Relaxed structures from a DFT study of an O vacancy near the interface of orthorhombic HfO2(100) on amorphous Al2O3

They can include metastable forms and reference structures, such as a clean host or a free molecule. Learned potentials proposed many of the starting structures, and made any amorphous part.

A periodic cell (Al54Hf50O180, charge -2), relaxed in r2SCAN:
284
Lattice="11.2608 0 0 0.0512 11.2991 0 0 0 24.4026" pbc="T T T"
O 6.29 1.497 0.145
O 8.559 6.194 0.132
O 3.489 8.168 0.068
O 4.572 10.684 0.074
O 1.4 3.403 0.154
O 4.571 4.254 0.359
O 10.13 10.129 0.401
O 9.013 2.225 0.506
O 11.078 6.495 0.529
O 7.721 9.126 0.512
O 1.893 10.97 0.506
Hf 4.286 6.343 0.829
Hf 6.54 10.893 0.904
Hf 1.948 1.673 1.109
Hf 8.801 4.305 1.102
Hf 11.092 8.365 1.21
Hf 1.122 5.101 1.399
Hf 7.501 7.325 1.417
Hf 5.575 2.944 1.477
Hf 3.329 9.678 1.454
Hf 9.905 0.685 1.566
O 3.793 1.73 1.845
O 5.965 6.08 2.031
O 10.599 4.063 2.051
O 1.562 8.584 2.065
O 8.201 11.101 2.109
O 0.502 1.175 2.486
O 7.369 3.413 2.528
O 2.849 5.663 2.494
O 9.536 7.952 2.484
O 5.169 10.193 2.476
O 1.677 3.411 2.741
O 8.367 5.71 2.746
O 3.901 8.019 2.724
O 6.062 1.24 2.782
O 10.601 10.288 2.859
O 0.443 6.351 3.131
O 4.938 3.915 3.248
O 7.149 8.5 3.18
O 2.701 10.851 3.154
O 9.456 1.811 3.264
Hf 4.361 0.648 3.715
Hf 11.151 2.942 3.739
Hf 2.177 7.402 3.72
Hf 8.841 9.658 3.693
Hf 6.613 5.127 3.763
Hf 7.585 1.826 4.045
Hf 9.868 6.392 4.027
Hf 3.113 4.12 4.05
Hf 5.347 8.645 4.063
Hf 0.871 10.869 4.089
O 3.193 2.029 4.624
O 5.436 6.563 4.621
O 9.996 4.343 4.661
O 0.988 8.822 4.652
O 7.74 11.063 4.686
O 0.196 1.318 5.115
O 6.953 3.557 5.14
O 2.443 5.84 5.109
O 9.207 8.117 5.107
O 4.707 10.379 5.129
O 8.082 5.844 5.339
O 5.817 1.308 5.387
O 1.333 3.575 5.367
O 3.583 8.105 5.362
O 10.361 10.356 5.411
O 11.088 6.569 5.825
O 8.823 2.042 5.852
O 4.331 4.291 5.852
O 6.583 8.819 5.851
O 2.11 11.067 5.86
Hf 1.972 1.819 6.359
Hf 8.732 4.099 6.354
Hf 4.242 6.349 6.354
Hf 11.002 8.614 6.359
Hf 6.513 10.873 6.378
Hf 9.977 0.635 6.695
Hf 5.505 2.881 6.704
Hf 0.985 5.147 6.684
Hf 7.772 7.409 6.685
Hf 3.288 9.665 6.717
O 6.078 6.23 7.229
O 3.788 1.711 7.3
O 10.553 3.97 7.292
O 1.557 8.55 7.293
O 8.313 10.784 7.321
O 0.496 1.131 7.72
O 7.269 3.416 7.738
O 2.759 5.662 7.683
O 9.535 7.938 7.758
O 5.071 10.173 7.803
O 6.152 1.15 8.021
O 1.638 3.386 8.015
O 8.449 5.655 7.957
O 3.923 7.923 7.974
O 10.651 10.167 7.997
O 9.402 1.751 8.496
O 4.919 3.964 8.491
O 0.414 6.255 8.459
O 7.186 8.47 8.476
O 2.721 10.752 8.512
Hf 4.395 0.589 9.014
Hf 11.091 2.864 9.004
Hf 6.623 5.144 8.97
Hf 2.145 7.363 8.968
Hf 8.856 9.683 9.036
Hf 3.111 4.004 9.326
Hf 9.866 6.373 9.322
Hf 0.854 10.775 9.271
Hf 7.594 1.845 9.39
Hf 5.389 8.551 9.375
O 5.361 6.501 9.81
O 3.194 1.96 9.921
O 0.945 8.759 9.905
O 10.039 4.335 9.991
O 7.698 11.111 9.964
O 2.457 5.722 10.209
O 0.197 1.195 10.28
O 6.989 3.579 10.332
O 9.268 8.092 10.397
O 8.035 5.86 10.514
O 4.731 10.312 10.498
O 3.516 8.04 10.632
O 10.276 10.389 10.593
O 5.721 1.342 10.684
O 1.307 3.469 10.688
O 6.725 8.85 11.026
O 8.84 2.018 11.17
O 4.338 4.226 11.219
O 11.068 6.582 11.184
O 2.097 10.88 11.187
Hf 1.876 1.56 11.482
Hf 8.592 4.144 11.621
Hf 4.084 6.26 11.591
Hf 11.017 8.709 11.612
Hf 6.499 10.823 11.67
Hf 0.782 5.017 11.879
Hf 7.846 7.382 11.931
Hf 9.977 0.603 12.129
Hf 3.389 9.516 12.085
Hf 5.321 2.731 12.18
O 5.885 6.767 12.329
O 10.394 4.07 12.649
O 3.402 1.943 12.728
O 2.353 5.883 12.7
O 8.395 10.63 12.667
O 1.489 8.488 12.758
O 0.405 1.614 12.902
O 7.086 3.379 12.949
O 8.303 5.674 13.078
O 9.635 8.049 13.084
O 11.056 10.298 13.076
O 6.092 0.923 13.179
O 5.191 9.78 13.178
O 3.8 7.673 13.388
O 7.352 8.209 13.813
O 9.395 1.907 13.905
Al 10.924 2.927 13.934
O 1.355 3.845 13.879
Al 5.603 7.743 13.869
O 2.843 10.399 13.877
Al 2.092 7.124 14.007
Al 8.632 9.467 14.042
O 4.395 3.75 14.121
Al 2.87 2.858 14.154
Al 1.175 9.869 14.16
Al 7.888 2.681 14.338
O 0.292 6.321 14.416
Al 7.654 5.676 14.721
Al 10.116 7.307 14.693
Al 6.344 0.315 14.802
O 5.903 6.03 14.778
Al 4.175 9.903 14.989
Al 4.44 5.129 15.174
O 7.724 10.495 15.226
O 2.731 5.788 15.319
O 1.557 8.379 15.258
O 8.074 4.085 15.408
Al 0.946 4.926 15.373
O 9.977 9.003 15.354
O 6.952 1.785 15.478
O 2.295 2.083 15.524
O 5.21 8.463 15.464
O 10.762 3.808 15.58
O 0.738 10.932 15.595
O 8.869 6.56 15.704
O 5.023 11.274 15.791
Al 1.607 0.889 16.493
O 3.181 9.912 16.502
Al 10.929 9.925 16.547
Al 9.335 3.908 16.674
O 4.384 4.839 16.925
Al 2.16 8.609 16.926
Al 8.125 10.232 16.925
Al 6.043 8.073 16.979
Al 7.273 1.94 17.178
O 1.119 5.228 17.189
O 9.014 2.263 17.316
O 7.778 8.56 17.284
O 6.59 6.39 17.401
O 9.72 10.821 17.408
Al 2.877 5.644 17.453
Al 4.297 10.937 17.484
Al 8.486 6.833 17.64
O 7.189 0.246 17.729
O 0.405 1.351 17.729
O 3.063 7.362 17.727
O 2.772 0.67 17.831
O 0.673 9.152 17.782
O 6.379 3.17 17.886
Al 5.87 4.805 17.888
O 5.285 9.352 17.89
O 8.959 5.043 17.971
O 10.23 7.163 18.213
Al 10.014 1.111 18.31
Al 0.158 5.858 18.556
O 4.996 0.15 19.072
Al 1.599 1.127 19.133
O 3.052 5.346 19.262
Al 11.215 8.329 19.28
O 1.157 7.018 19.429
Al 6.882 0.059 19.467
O 5.754 4.9 19.642
Al 4.969 9.232 19.601
O 1.634 2.882 19.673
O 7.9 6.774 19.716
Al 2.999 7.253 19.732
O 10.144 2.186 19.778
O 10.779 4.785 19.792
O 4.931 7.468 19.831
O 3.168 9.211 19.789
O 8.807 0.217 19.888
O 0.474 11.181 19.914
Al 8.965 5.16 19.991
O 4.395 2.777 20.232
Al 3.032 3.875 20.191
O 9.681 8.873 20.165
O 6.795 1.602 20.305
O 8.027 3.723 20.322
Al 6.22 6.417 20.323
O 6.501 9.881 20.33
Al 0.08 3.255 20.412
Al 6.199 3.332 20.426
O 2.682 0.592 20.487
Al 4.38 1.033 20.457
Al 8.56 2.014 20.624
Al 2.006 10.243 20.705
Al 10.211 10.541 20.669
O 0.732 8.971 20.921
Al 8.753 7.684 21.233
O 9.25 6.001 21.588
O 2.875 7.214 21.692
O 4.971 0.197 21.914
O 2.514 4.285 21.88
O 6.382 6.089 22.026
O 0.235 2.789 22.107
Al 6.311 10.078 22.101
O 6.062 3.34 22.241
O 7.559 8.545 22.265
O 8.71 2.084 22.389
O 0.444 6.34 22.417
Al 0.262 8.095 22.372
O 5.135 8.769 22.437
O 2.697 10.117 22.386
O 10.254 10.6 22.407
Al 2.129 5.891 22.609
Al 3.439 8.529 22.763
Al 1.819 2.985 22.901
O 9.816 8.03 22.888
Al 3.658 0.117 23.125
Al 6.177 7.455 23.195
Al 5.731 4.806 23.305
Al 10.013 6.029 23.293
O 7.423 10.86 23.255
O 2.795 1.623 23.371
Al 7.228 2.446 23.359
Al 10.164 2.507 23.417
Al 8.804 9.591 23.459
O 9.99 4.265 23.754
O 0.827 8.928 23.779
Al 0.313 10.689 23.786
O 11.18 1.149 24.201
O 2.38 5.815 24.322
O 7.049 3.952 24.376

A periodic cell (Al54Hf50O180, charge -1, net moment 1 μB), relaxed in r2SCAN:
284
Lattice="11.2608 0 0 0.0512 11.2991 0 0 0 24.4026" pbc="T T T"
O 8.561 6.18 0.143
O 3.5 8.186 0.084
O 4.556 10.703 0.084
O 6.277 1.504 0.151
O 1.414 3.414 0.151
O 4.664 4.374 0.251
O 10.101 10.117 0.394
O 8.983 2.201 0.471
O 11.081 6.496 0.527
O 7.608 9.087 0.458
O 1.877 10.974 0.514
Hf 4.247 6.4 0.913
Hf 6.516 10.91 0.922
Hf 1.938 1.679 1.111
Hf 8.819 4.295 1.115
Hf 11.092 8.368 1.217
Hf 1.115 5.104 1.391
Hf 5.57 2.965 1.465
Hf 7.525 7.312 1.454
Hf 3.312 9.704 1.464
Hf 9.895 0.679 1.564
O 3.793 1.782 1.823
O 10.609 4.051 2.046
O 5.973 6.106 2.045
O 1.564 8.594 2.071
O 8.197 11.07 2.089
O 9.497 7.953 2.448
O 0.491 1.177 2.488
O 7.352 3.416 2.513
O 2.844 5.669 2.478
O 5.161 10.194 2.476
O 1.67 3.419 2.744
O 3.902 8.005 2.709
O 6.054 1.25 2.762
O 8.37 5.699 2.755
O 10.599 10.277 2.849
O 0.435 6.369 3.119
O 2.7 10.878 3.148
O 9.44 1.816 3.244
O 4.923 3.94 3.21
O 7.145 8.507 3.184
Hf 4.364 0.656 3.724
Hf 11.151 2.936 3.747
Hf 2.167 7.412 3.733
Hf 8.84 9.661 3.704
Hf 6.611 5.129 3.778
Hf 7.577 1.829 4.048
Hf 9.872 6.385 4.041
Hf 3.107 4.115 4.06
Hf 5.345 8.647 4.071
Hf 0.863 10.874 4.092
O 3.196 2.037 4.62
O 5.435 6.568 4.62
O 0.984 8.828 4.65
O 9.996 4.346 4.656
O 7.731 11.07 4.672
O 0.187 1.317 5.112
O 6.946 3.555 5.13
O 2.438 5.838 5.098
O 9.21 8.112 5.096
O 4.702 10.383 5.123
O 8.079 5.84 5.34
O 5.811 1.31 5.378
O 1.332 3.571 5.368
O 3.579 8.107 5.354
O 10.353 10.356 5.404
O 8.819 2.043 5.841
O 4.337 4.295 5.837
O 11.09 6.57 5.82
O 6.583 8.823 5.843
O 2.107 11.07 5.851
Hf 1.967 1.817 6.369
Hf 8.729 4.097 6.362
Hf 4.238 6.352 6.358
Hf 10.996 8.617 6.367
Hf 6.508 10.875 6.383
Hf 9.969 0.635 6.7
Hf 5.497 2.88 6.71
Hf 0.98 5.145 6.691
Hf 7.765 7.408 6.69
Hf 3.281 9.668 6.722
O 6.074 6.231 7.225
O 3.784 1.713 7.294
O 10.55 3.97 7.287
O 1.554 8.55 7.288
O 8.309 10.783 7.313
O 0.492 1.129 7.716
O 7.264 3.416 7.731
O 2.756 5.661 7.676
O 9.531 7.936 7.751
O 5.067 10.174 7.796
O 6.147 1.15 8.016
O 1.633 3.386 8.017
O 8.445 5.654 7.955
O 3.919 7.923 7.969
O 10.646 10.167 7.993
O 9.397 1.752 8.489
O 4.914 3.965 8.484
O 0.412 6.256 8.454
O 7.183 8.471 8.469
O 2.717 10.754 8.505
Hf 4.393 0.586 9.019
Hf 11.089 2.861 9.01
Hf 6.621 5.143 8.973
Hf 2.144 7.361 8.97
Hf 8.853 9.682 9.04
Hf 3.11 3.999 9.333
Hf 9.865 6.369 9.326
Hf 0.85 10.774 9.274
Hf 7.592 1.841 9.394
Hf 5.387 8.549 9.378
O 5.361 6.5 9.807
O 3.19 1.956 9.918
O 0.943 8.757 9.9
O 10.036 4.333 9.987
O 7.694 11.108 9.959
O 2.455 5.721 10.207
O 0.195 1.196 10.277
O 6.987 3.578 10.329
O 9.268 8.091 10.392
O 8.034 5.857 10.512
O 4.728 10.311 10.493
O 3.516 8.037 10.629
O 10.275 10.388 10.59
O 5.72 1.34 10.684
O 1.306 3.467 10.691
O 6.725 8.848 11.02
O 8.839 2.015 11.166
O 4.338 4.223 11.214
O 11.069 6.579 11.18
O 2.094 10.878 11.183
Hf 1.873 1.558 11.486
Hf 8.591 4.141 11.623
Hf 4.084 6.258 11.592
Hf 11.018 8.708 11.611
Hf 6.496 10.821 11.673
Hf 0.783 5.016 11.885
Hf 7.844 7.381 11.93
Hf 9.973 0.601 12.133
Hf 3.387 9.514 12.084
Hf 5.32 2.731 12.184
O 5.885 6.763 12.328
O 10.393 4.066 12.648
O 3.403 1.943 12.726
O 2.358 5.878 12.703
O 8.394 10.626 12.662
O 1.49 8.486 12.756
O 0.403 1.611 12.903
O 7.086 3.381 12.95
O 8.308 5.673 13.075
O 9.636 8.047 13.08
O 11.054 10.295 13.075
O 6.096 0.924 13.18
O 5.191 9.781 13.172
O 3.801 7.673 13.387
O 7.354 8.206 13.811
O 9.392 1.905 13.904
Al 10.922 2.925 13.936
O 1.355 3.842 13.882
Al 5.604 7.739 13.869
O 2.844 10.397 13.875
Al 2.095 7.121 14.008
Al 8.633 9.466 14.038
O 4.399 3.75 14.118
Al 2.872 2.858 14.154
Al 1.176 9.867 14.159
Al 7.885 2.68 14.341
O 0.297 6.316 14.412
Al 7.655 5.672 14.714
Al 10.122 7.305 14.684
Al 6.346 0.317 14.804
O 5.906 6.029 14.78
Al 4.177 9.901 14.987
Al 4.446 5.125 15.178
O 7.728 10.497 15.221
O 2.735 5.784 15.328
O 1.558 8.376 15.257
O 8.071 4.085 15.41
Al 0.948 4.923 15.377
O 9.979 8.998 15.352
O 6.946 1.79 15.484
O 2.307 2.08 15.526
O 5.212 8.462 15.463
O 10.761 3.808 15.582
O 0.743 10.929 15.595
O 8.876 6.556 15.698
O 5.026 11.27 15.791
Al 1.621 0.882 16.49
O 3.182 9.91 16.502
Al 10.935 9.92 16.544
Al 9.334 3.908 16.674
O 4.395 4.841 16.932
Al 2.162 8.606 16.924
Al 8.133 10.232 16.917
Al 6.051 8.071 16.975
Al 7.27 1.939 17.184
O 1.12 5.229 17.195
O 9.013 2.263 17.316
O 7.788 8.558 17.278
O 6.602 6.39 17.408
O 9.727 10.821 17.403
Al 2.882 5.645 17.45
Al 4.302 10.933 17.481
Al 8.5 6.829 17.599
O 7.193 0.24 17.725
O 0.418 1.352 17.725
O 3.062 7.363 17.735
O 2.783 0.669 17.834
O 0.673 9.143 17.783
O 6.381 3.164 17.915
Al 5.88 4.806 17.898
O 5.29 9.344 17.89
O 8.953 5.046 17.973
O 10.224 7.157 18.226
Al 10.026 1.113 18.291
Al 0.16 5.855 18.564
O 4.999 0.133 19.078
Al 1.607 1.13 19.131
O 3.061 5.351 19.266
Al 11.219 8.326 19.283
O 1.158 7.013 19.443
Al 6.894 0.045 19.461
Al 4.97 9.239 19.597
O 1.644 2.888 19.677
O 5.76 4.894 19.657
Al 3.001 7.255 19.732
O 10.158 2.175 19.768
O 10.773 4.788 19.804
O 7.871 6.766 19.774
O 3.17 9.211 19.802
O 8.815 0.205 19.887
O 4.926 7.476 19.852
O 0.485 11.176 19.914
Al 8.957 5.159 19.993
O 4.406 2.778 20.249
Al 3.044 3.879 20.192
O 9.687 8.864 20.178
O 6.806 1.584 20.297
O 8.039 3.71 20.312
O 6.504 9.877 20.341
Al 0.083 3.253 20.406
Al 6.218 3.31 20.41
Al 6.192 6.41 20.351
O 2.687 0.596 20.493
Al 4.385 1.033 20.45
Al 8.573 2 20.608
Al 2.006 10.248 20.706
Al 10.22 10.541 20.665
O 0.74 8.968 20.927
Al 8.752 7.677 21.229
O 9.216 5.985 21.617
O 2.901 7.205 21.72
O 4.972 0.21 21.919
O 2.537 4.301 21.889
O 0.253 2.796 22.104
O 6.206 6.075 22.091
Al 6.3 10.115 22.098
O 6.137 3.303 22.239
O 7.537 8.509 22.26
O 8.756 2.063 22.367
O 0.424 6.353 22.414
Al 0.241 8.112 22.375
O 2.688 10.126 22.396
O 10.268 10.595 22.405
O 5.135 8.806 22.477
Al 2.098 5.9 22.604
Al 3.433 8.545 22.774
Al 1.835 2.994 22.895
O 9.798 8.035 22.895
Al 3.655 0.128 23.121
Al 6.21 7.52 23.199
O 7.438 10.875 23.243
Al 5.864 4.735 23.303
Al 10.008 6.022 23.299
O 2.798 1.631 23.381
Al 7.306 2.386 23.386
Al 10.186 2.505 23.403
Al 8.796 9.594 23.462
O 10.007 4.257 23.766
O 0.82 8.926 23.79
Al 0.305 10.688 23.786
O 11.179 1.151 24.21
O 2.403 5.827 24.314
O 7.103 3.927 24.37

A periodic cell (Al54Hf50O180, charge +2), relaxed in r2SCAN:
284
Lattice="11.2608 0 0 0.0512 11.2991 0 0 0 24.4026" pbc="T T T"
O 6.155 1.452 0.046
O 7.119 3.723 0.012
O 2.335 5.793 0.008
O 1.302 3.379 0.129
O 3.762 8.03 0.128
O 4.453 10.687 0.117
O 4.886 4.75 0.174
O 10.064 9.982 0.32
O 6.78 8.764 0.398
O 10.792 6.385 0.472
O 9.074 2.177 0.595
O 1.813 10.924 0.556
Hf 6.414 10.876 0.923
Hf 1.879 1.649 1.108
Hf 8.781 4.14 1.164
Hf 4.02 6.31 1.186
Hf 11.055 8.28 1.201
Hf 5.548 2.939 1.416
Hf 0.971 5.029 1.424
Hf 3.255 9.652 1.478
Hf 9.869 0.565 1.563
Hf 7.538 7.378 1.639
O 3.749 1.854 1.761
O 1.549 8.485 2.018
O 8.162 10.854 1.982
O 10.55 3.98 2.065
O 5.894 6.343 2.106
O 9.397 7.957 2.396
O 0.439 1.139 2.501
O 7.277 3.393 2.528
O 2.701 5.626 2.537
O 5.084 10.146 2.501
O 6.019 1.226 2.685
O 1.587 3.401 2.744
O 8.335 5.657 2.662
O 3.804 7.955 2.776
O 10.595 10.196 2.817
O 0.316 6.403 3.024
O 4.846 4.036 3.084
O 2.661 10.859 3.118
O 9.364 1.702 3.241
O 7.106 8.545 3.263
Hf 4.338 0.614 3.723
Hf 11.092 2.859 3.785
Hf 6.545 5.125 3.785
Hf 2.066 7.402 3.809
Hf 8.826 9.676 3.763
Hf 7.519 1.821 4.089
Hf 3.052 4.053 4.102
Hf 9.822 6.336 4.087
Hf 5.277 8.623 4.123
Hf 0.826 10.865 4.103
O 3.153 2.001 4.584
O 9.937 4.314 4.63
O 5.387 6.541 4.645
O 0.923 8.827 4.635
O 7.671 11.073 4.645
O 0.13 1.284 5.126
O 6.872 3.563 5.121
O 2.375 5.797 5.099
O 9.175 8.082 5.084
O 4.645 10.37 5.13
O 5.762 1.299 5.349
O 8.029 5.825 5.301
O 1.287 3.525 5.37
O 3.52 8.08 5.379
O 10.292 10.34 5.387
O 8.763 2.036 5.831
O 4.29 4.261 5.807
O 11.071 6.547 5.775
O 2.061 11.046 5.836
O 6.527 8.813 5.856
Hf 1.927 1.784 6.4
Hf 8.678 4.087 6.386
Hf 4.193 6.33 6.393
Hf 10.942 8.608 6.394
Hf 6.459 10.866 6.406
Hf 9.916 0.624 6.727
Hf 5.453 2.864 6.737
Hf 0.944 5.114 6.718
Hf 7.713 7.396 6.71
Hf 3.235 9.656 6.757
O 6.036 6.211 7.219
O 3.751 1.693 7.276
O 10.506 3.953 7.267
O 1.508 8.534 7.275
O 8.266 10.763 7.296
O 0.454 1.112 7.718
O 7.229 3.403 7.733
O 2.723 5.634 7.684
O 9.495 7.919 7.74
O 5.033 10.162 7.802
O 8.407 5.647 7.939
O 6.11 1.142 8.009
O 1.59 3.374 8.019
O 3.879 7.91 7.975
O 10.603 10.161 7.99
O 0.375 6.249 8.431
O 9.36 1.741 8.477
O 4.875 3.959 8.467
O 7.153 8.456 8.462
O 2.68 10.752 8.499
Hf 4.365 0.575 9.044
Hf 11.053 2.852 9.028
Hf 6.591 5.134 8.99
Hf 2.107 7.355 8.987
Hf 8.813 9.675 9.064
Hf 9.837 6.363 9.338
Hf 0.813 10.775 9.292
Hf 7.562 1.837 9.417
Hf 3.077 3.994 9.354
Hf 5.36 8.546 9.397
O 5.335 6.496 9.8
O 3.157 1.95 9.903
O 0.919 8.758 9.892
O 9.998 4.331 9.963
O 7.671 11.111 9.953
O 2.416 5.723 10.218
O 0.169 1.203 10.282
O 6.95 3.579 10.34
O 9.256 8.092 10.392
O 8.012 5.863 10.506
O 4.707 10.311 10.492
O 3.499 8.036 10.628
O 10.256 10.39 10.597
O 5.699 1.335 10.689
O 1.283 3.469 10.694
O 6.723 8.861 11.004
O 8.821 2.02 11.156
O 4.317 4.229 11.192
O 11.056 6.581 11.168
O 2.068 10.882 11.174
Hf 1.853 1.561 11.501
Hf 8.58 4.151 11.63
Hf 4.079 6.264 11.597
Hf 11.011 8.717 11.624
Hf 6.48 10.829 11.696
Hf 0.792 5.034 11.89
Hf 7.842 7.395 11.935
Hf 3.372 9.521 12.086
Hf 9.953 0.612 12.152
Hf 5.32 2.755 12.183
O 5.882 6.788 12.317
O 10.393 4.083 12.63
O 3.403 1.957 12.707
O 2.368 5.886 12.714
O 8.383 10.629 12.666
O 1.488 8.503 12.753
O 0.384 1.619 12.912
O 7.081 3.411 12.947
O 8.313 5.695 13.062
O 9.647 8.063 13.098
O 11.047 10.312 13.087
O 6.126 0.954 13.199
O 5.191 9.8 13.156
O 3.802 7.696 13.384
O 7.362 8.219 13.823
O 9.367 1.942 13.908
Al 10.91 2.951 13.929
O 1.363 3.839 13.885
Al 5.602 7.761 13.864
O 2.852 10.423 13.871
Al 2.11 7.137 14.011
Al 2.897 2.877 14.14
O 4.424 3.775 14.081
Al 8.644 9.484 14.054
Al 1.184 9.894 14.163
Al 7.859 2.717 14.353
O 0.333 6.334 14.414
Al 7.66 5.735 14.698
Al 10.17 7.337 14.695
Al 6.379 0.364 14.83
O 5.913 6.071 14.769
Al 4.198 9.936 14.975
Al 4.484 5.129 15.172
O 7.772 10.551 15.243
O 2.772 5.78 15.34
O 1.58 8.397 15.255
O 8.031 4.142 15.401
Al 0.98 4.93 15.373
O 10.006 9.028 15.377
O 6.927 1.851 15.534
O 2.41 2.094 15.534
O 5.233 8.5 15.453
O 10.757 3.862 15.563
O 0.783 10.96 15.611
O 8.921 6.568 15.697
O 5.06 11.286 15.799
Al 1.73 0.886 16.484
O 3.21 9.934 16.502
Al 9.322 4.014 16.617
Al 10.982 9.945 16.558
O 4.471 4.845 16.931
Al 6.106 8.115 16.944
Al 2.209 8.609 16.91
Al 8.193 10.292 16.937
Al 7.286 2.001 17.227
O 9.038 2.358 17.249
O 1.171 5.201 17.195
O 7.851 8.609 17.28
Al 2.934 5.625 17.429
O 6.647 6.446 17.388
O 9.799 10.9 17.433
Al 4.357 10.938 17.481
Al 8.538 6.873 17.566
O 0.546 1.431 17.71
O 3.084 7.351 17.733
O 7.281 0.302 17.786
O 0.714 9.13 17.778
O 2.86 0.675 17.861
Al 5.942 4.87 17.923
O 5.343 9.365 17.88
O 8.877 5.075 17.968
Al 10.139 1.263 18.096
O 6.419 3.191 18.074
O 10.275 7.106 18.244
Al 0.235 5.819 18.57
O 5.048 0.121 19.093
Al 1.7 1.11 19.158
O 3.108 5.327 19.269
Al 0.045 8.302 19.263
Al 6.929 0.027 19.505
O 1.21 6.97 19.478
Al 4.992 9.256 19.576
O 10.156 2.03 19.735
O 10.776 4.695 19.715
O 5.84 4.976 19.693
Al 3.056 7.24 19.693
O 1.668 2.844 19.764
O 7.867 6.803 19.822
O 3.202 9.199 19.781
Al 8.962 5.116 19.892
O 4.932 7.499 19.85
O 0.595 11.155 19.916
O 8.714 0.103 20.137
O 9.794 8.877 20.11
Al 3.07 3.867 20.219
O 4.454 2.802 20.255
Al 6.271 3.344 20.307
O 8.123 3.636 20.284
O 6.764 1.57 20.38
Al 0.05 3.173 20.369
Al 6.189 6.484 20.436
O 6.489 9.867 20.38
Al 4.487 1.06 20.465
O 2.788 0.576 20.552
Al 8.573 1.91 20.639
Al 10.287 10.564 20.585
Al 2.084 10.22 20.721
O 0.839 8.93 20.931
Al 8.887 7.663 21.114
O 9.301 5.942 21.523
O 3.01 7.166 21.819
O 2.571 4.237 21.943
O 5.051 0.272 21.996
O 0.151 2.806 22.111
Al 6.365 10.199 22.117
O 6.237 3.519 22.18
O 6.079 6.314 22.211
O 7.801 8.635 22.197
O 10.398 10.577 22.347
O 8.687 1.99 22.426
O 0.557 6.261 22.396
Al 0.419 8.04 22.356
O 2.797 10.038 22.42
O 5.335 8.826 22.565
Al 2.223 5.831 22.653
O 9.946 7.944 22.806
Al 3.646 8.499 22.805
Al 1.76 2.941 22.869
Al 3.657 0.128 23.103
Al 10.178 5.944 23.101
Al 7.121 2.342 23.227
Al 6.645 7.729 23.242
Al 9.042 9.679 23.189
O 2.712 1.579 23.396
Al 10.115 2.47 23.432
Al 6.271 4.926 23.36
O 7.534 10.768 23.385
O 9.806 4.287 23.743
O 0.879 8.841 23.831
Al 0.366 10.624 23.801
O 11.13 1.068 24.205
O 7.488 6.331 24.219
